Formula; Space group; Case; Method; Remark; Result
interstitial H in amorphous In-Ti oxide (In:Ti = 5:1); -; mean over sites; r²SCAN; "a learned potential made the glass; not checked against measurements; some of its traps are shallow in r2SCAN, and may ionise in a larger cell"; energy of a hydroxyl group with two neighbouring trapped electrons, referenced to the hydride (net charge -1) -0.60 eV
reaction Ir(CH2CHCHCH2)(Cp)* + H* → Ir(CH2CHCHCH2)* + CpH* on Ir(211) precovered with 5.5 H per nm²; -; lateral cell area: 1.82 nm²; harmonic transition-state theory on r²SCAN+rVV10//rev-vdW-DF2; "the same calculation in rev-vdW-DF2 missed its lab check on clean surfaces' barriers; the barrier may be far too high, as the path may not begin at the reactant's lowest pose; the barrier may be too low, as DFT didn't follow the whole path; a lower path may have been missed; DFT didn't follow the whole path; the saddle is mainly another motion than the bond's breaking; may be too fast, as any rise to the separated fragments isn't counted"; "200 °C forward rate constant per site at unit coverages, log10(k/s⁻¹) -14.8; 300 °C forward rate constant per site at unit coverages, log10(k/s⁻¹) -10.0; 400 °C forward rate constant per site at unit coverages, log10(k/s⁻¹) -6.7"
Cu; Fm3̄m; (111) cleavage with S replacing Cu atoms at the fracture plane, S coverage 9.04 atoms nm⁻² or 1 per 2 primitive 1×1 cells, no net cell charge, cleavage through a 2.06 Å interlayer gap, S on the relaxed free surface after separation; r²SCAN; -; E_vac − E_F (of the face with S) 5.02 eV
monoclinic Ga₂O₃; -; oxygen self-interstitial (Oᵢ), spin magnetic moments of 1 and 0 μB in charge states -1 and -2, respectively, metastable in charge state -2; DD-r²SCAN; "one charge is never the lowest (negative U); such values missed their lab check"; "lattice relaxation energy in charge state -1, starting from the relaxed structure of charge state -2 2.20 eV; lattice relaxation energy in charge state -2, starting from the relaxed structure of charge state -1 2.44 eV"
vacancy-compensated Er-doped Pca2₁ Hf₀.₅Zr₀.₅O₂, Er on 6.25% of cation sites and vacancies on 1.56% of O sites; -; (111) film, 0% biaxial strain, Hf₁₅Zr₁₅Er₂O₆₃ SQS cell, homogeneous polarization switching via Pbcm with O crossing the cation planes; HSE06 on r²SCAN+rVV10 geometries; not checked against measurements; barrier height for polarization switching 177.0 meV per formula unit
amorphous ZrO2 between TiN(001) electrodes with 5.2 more O per nm²; -; "N atom (bonded to 6 Ti at 2.07 to 2.15 Å; 3.0 Å from the defect's centre; 2.2 Å into the electrode from the electrode's other outer plane) at O on N's site (4.3 Å into the electrode from the electrode's outer plane) in a stack"; LAK ΔSCF on r²SCAN geometries; "atoms' shifts narrowly missed their lab check; one small model of the interface"; N 1s chemical shift relative to the same atom in the absence of the defect 0.14 eV
a-GaZnO (Ga:Zn = 5:1); -; "O atom (bonded to 2 Ga and 1 Zn; 2.73 Å from the defect) at interstitial H (charge +1; as a hydroxyl; nearest metals Ga at 2.3 Å, Zn at 2.3 Å, Ga at 2.6 Å, Ga at 2.7 Å and Ga at 2.8 Å)"; r²SCAN; "not checked against measurements; a learned potential made the glass; includes a lasting rearrangement of the glass; without the cell's charged background, about 0.2 eV higher per unit of positive charge; with the core hole its sign may differ"; "initial-state ΔBE(O 1s) vs. the O mean in the defect-free film 0.07 eV; initial-state oxygen 1s core-electron binding energy minus that of the same atom without the defect 0.11 eV"
rutile TiO₂; P4₂/mnm; hydrogen at an interstitial site neighboring an aluminum-for-titanium substitution (Hᵢ–Al_Ti), charge 0, C1 symmetry, atom: the defect's H, with 1 O and 1 Ti as neighbours; r²SCAN; the perfect host has unstable modes in r2SCAN; "Einstein wavenumber ν̃_E in the stiffest direction with the remaining atoms held fixed 3451 1/cm; middle principal Einstein frequency of the atom with the rest of the lattice held fixed 1042 1/cm; Einstein wavenumber along the softest principal axis (all other atoms fixed) 751 1/cm"
a-InGaO (In:Ga = 1:2); -; "O atom (bonded to 3 Ga; 3.38 Å from the defect) at an O vacancy (charge +2; the missing O was bonded to 3 Ga; nearest metals Ga at 1.8 Å, Ga at 2.1 Å, Ga at 2.8 Å, In at 3.1 Å and Ga at 3.5 Å)"; LAK on r²SCAN geometries; "such values missed their lab check; a learned potential made the glass"; NQCC C_Q for ¹⁷O 5.81 MHz
a-GaZnO (Ga:Zn = 1:2); -; O atom (neighbours Ga at 1.83 Å (which has 4 O), Zn at 1.94 Å (4 O), Zn at 2.01 Å (4 O)), no defects, quench #6, broadening = 1 eV, energy calibrated to expt. ZnO peak; r²SCAN with half a core hole; "not checked against measurements; a learned potential made the glass"; "cross section at the 1st of 3 maxima in the O K-edge NEXAFS spectrum 0.97 Mb; σ_abs at O K-edge peak 2 of 3 1.05 Mb; oxygen K-edge X-ray absorption cross section at peak 3 of 3 0.64 Mb"
α-Al2O3; R-3c; Ir on Al's site, charge +2, spin 1, about C1 symmetry, nucleus: O with 3 Al at 1.91 to 2.12 Å and 1 Ir at 1.96 Å, 1.96 Å from the atom with the most spin; HSE06; -; "¹⁷O hyperfine coupling (A_xx + A_yy + A_zz)/3 -4.05 MHz; anisotropic ¹⁷O hyperfine coupling constant b (A∥ = a + 2b) -6.30 MHz; ¹⁷O quadrupolar coupling constant C_Q -4.77 MHz; quadrupole asymmetry parameter 0.42; ∫(ρ↑ − ρ↓) dV over the atom's Voronoi cell 0.064 electrons; atomic s spin population ρ_s (PAW sphere) 0.001 electrons"
gaseous YCl3(thf)⁻; -; doublet, anion of: trichloro(tetrahydrofuran)yttrium; ωB97X-D3(BJ); -; zero-point energy E_ZP 3.327 eV
V atom occupying an Ir site in amorphous Ir₄₅Ta₅₅; -; averaged over sites; RPBE on r²SCAN geometries; "not checked against measurements; a learned potential made the glass; only 2 sites gave a value"; substitutional defect formation energy (bulk V and bulk Ir reservoirs) 0.73 eV
Ga_As near the HfO₂/GaAs(110) interface; -; 7.3 Å into the GaAs from interface 1, the upper (110) face of GaAs against HfO₂, site bonded to 4 Ga; TASK; "one site in one model; one charge is only metastable; the same calculation in HSE06 missed its lab check"; "+2/+1 trap level above the GaAs valence band edge -0.68 eV; +1/0 trap level above the GaAs valence band edge -0.10 eV"
initially bare cubic TaN(100), after replacing 7.8 N per nm² by 2 O each; -; removal of one surface atom as TaO(g), A = 0.77 nm² per surface cell; r²SCAN+rVV10; "not checked against measurements; a rebuilt layer, which a real surface needn't reach; an upper bound; r2SCAN+rVV10's magnetism here may be an artefact; the slab may be too thin; the starting surface has a lower form"; lowest removal energy found among the sites, with any ligands supplied by the surface 7.41 eV
gas-phase dissociative electron attachment e⁻ + V(NtBu)Br3 → V(NtBu)Br2 + Br⁻; -; -; PBE0-D3(BJ)//ωB97X-D3(BJ); "not checked against measurements; the double hybrid and the other functionals disagree"; thermochemical threshold E_th(0 K) -0.43 eV
a-InGaO (In:Ga = 1:5); -; "Ga atom (bonded to 4 O; 3.73 Å from the defect) at an O vacancy holding two H (charge +2; as one H on metal and a hydroxyl; the missing O was bonded to 1 In and 2 Ga; nearest metals Ga at 1.8 Å, Ga at 1.9 Å, In at 2.5 Å, Ga at 3.2 Å and Ga at 3.6 Å)"; HSE06 on r²SCAN geometries; "such values missed their lab check; a learned potential made the glass"; ⁷¹Ga quadrupolar coupling constant C_Q 25.5 MHz
adsorbate-free Ag(111) surface; -; ordered monolayer of the alcohol C4H10O (R-OH → RO* + ½ H2, R = butyl), molecular coverage 4.63 nm⁻², 1 per periodic cell; rev-vdW-DF2; "this kind of calculation missed its lab check; such tilts were far too large"; angle between the chain axis and the surface normal 42 deg
monoclinic ZrO₂; -; nitrogen-for-oxygen substitution neighboring a fluorine-for-oxygen substitution (NO–FO), charge -1, spin 1/2, on the O site with 4 Zr at a mean 2.21 Å and the O site with 3 Zr at a mean 2.09 Å, about C1 symmetry, nucleus: O with 4 Zr at 2.14 to 2.30 Å, 2.14 Å from the atom with the most spin; r²SCAN on HSE06 geometries; in a test radical the isotropic part was over 25% off the all-electron value; "¹⁷O hyperfine coupling (A_xx + A_yy + A_zz)/3 -3.91 MHz; anisotropic ¹⁷O hyperfine coupling constant b (A∥ = a + 2b) -6.01 MHz"
near-interface Si dangling bond (back bonds: 2 Si, 1 O) in HfSiO₄ on Si(001); -; 0.7 Å into the Si from interface 1, the upper (001) face of Si against HfSiO4, total charge +1, reaction: Si-H + H on an anion → bare Si + H2; r²SCAN; "one path at one site in one model; the reactants have a lower arrangement; the same calculation in HSE06 missed its lab check"; IS energy vs. isolated DB⁰ + H₂(g) + h⁺ at the Si VBM -0.45 eV
F-covered ZrN(100) at a coverage of 1.2 F atoms/nm², starting from the clean surface; -; reaction HF(g) → F(surface) + 1/2 H2(g), A = 0.84 nm² per surface cell; RPBE//r²SCAN+rVV10; not checked against measurements; mean differential reaction energy over the range from zero to this coverage -2.04 eV
C_Si at the (113) twin boundary in C54 TiSi₂; -; area per solute 0.72 nm², axis convention a < b < c; r²SCAN; "not checked against measurements; the solute relaxes over 1 Å off that site"; segregation energy from its most stable form, off the lattice sites beside an empty Si site, in bulk TiSi2 (negative if bound) (most stable site) -1.82 eV
rutile SnO₂; P4₂/mnm; ruthenium-for-tin substitution (RuSn), charge +1, spin 3/2, about D2h symmetry, nucleus: Ru with 6 O at 1.95 to 1.98 Å, part of the defect and with the most spin; r²SCAN on HSE06 geometries; -; ∫(ρ↑ − ρ↓) dV over the atom's Voronoi cell 2.059 electrons
the reaction CH3CH2I* → C2H5* + I* on Ru(0001) precovered with 1.3 PhEt per nm²; -; 1.59 nm² cell, PhEt: ethylbenzene; r²SCAN+rVV10//rev-vdW-DF2; "the same calculation in rev-vdW-DF2 missed its lab check on clean surfaces' barriers; any barrier to entering the layer is left out"; E_a,app (from the gas-phase reactant) -1.02 eV